Computed values

At the GGA-PBEsol level, randomly placed Cu atoms on Ni sites in NiAl in Pm-3m (11.8 per 100 lattice sites, or 24% of the Ni sites) shows an rms displacement u_rms of atoms from their lattice sites of 0.04 Å and a maximum principal strain across cells, referenced to the volume-matched perfect crystal, with an uncertainty of up to 2 percentage points of 0.3 %. According to GGA-PBEsol, randomly placed Si vacancies in VSi2 in P6222 (5.8 per 100 lattice sites, or 9% of the Si sites, begun with parallel moments) has an rms displacement u_rms of atoms from their lattice sites of 0.08 Å and a maximum principal strain across cells, referenced to the volume-matched perfect crystal, with an uncertainty of up to 2 percentage points of 0.4 %. At the GGA-PBEsol level, palladium atoms randomly occupying cobalt lattice sites in cubic CoSi2 (cobalt disilicide) in Fm-3m (2.9 per 100 lattice sites, or 9% of the Co sites) shows an rms displacement u_rms of atoms from their lattice sites of 0.07 Å and a maximum principal strain across cells, referenced to the volume-matched perfect crystal, with an uncertainty of up to 2 percentage points of 0.5 %. According to GGA-PBEsol, indium atoms randomly occupying iridium lattice sites in cubic Ir (iridium) in Fm-3m (12.0 per 100 lattice sites) has an rms displacement u_rms of atoms from their lattice sites of 0.07 Å and a maximum principal strain across cells, referenced to the volume-matched perfect crystal, with an uncertainty of up to 2 percentage points of 0.2 %. According to GGA-PBEsol, fluorine atoms inserted at random interstitial positions in cubic Al3Sc (scandium trialuminide) in Pm-3m (12.0 per 100 lattice sites) (remark: the interstitials may not be on their most stable site; not fully relaxed) has an rms displacement u_rms of atoms from their lattice sites of 0.21 Å, a maximum principal strain across cells, referenced to the volume-matched perfect crystal, with an uncertainty of up to 2 percentage points of 0.5 %, an average number of Al neighbors per interstitial atom of 2.3 and an average number of Sc neighbors per interstitial atom of 0.9. At the GGA-PBEsol level, randomly placed B atoms on Si sites in CoSi in P213 (6.2 per 100 lattice sites, or 12% of the Si sites, begun with parallel moments) shows an rms displacement u_rms of atoms from their lattice sites of 0.07 Å and a maximum principal strain across cells, referenced to the volume-matched perfect crystal, with an uncertainty of up to 2 percentage points of 0.3 %.